| Crystal | Case | Theory | Remark | Result |
|---|---|---|---|---|
| surface reaction Rh(CH₂CHCH₂)₂* + O* ⟶ Rh(CH₂CHCH₂)(CH₂CHCH)* + OH* on the Rh(100) slab | - | optB88-vdW//rev-vdW-DF2 | the same calculation in rev-vdW-DF2 missed its lab check | activation barrier from the separately adsorbed reactants 0.93 eV |
| In-Ga-O in the amorphous phase (In:Ga at. ratio 1:1) | In atom (bonded to 6 O at 2.12 to 2.36 Å), sample 6, generated by quenching, no defect introduced | r2SCAN with semicore states | such values missed their lab check, which had only other elements; a learned potential made the glass | quadrupole coupling C_Q of ¹¹⁵In 254 MHz |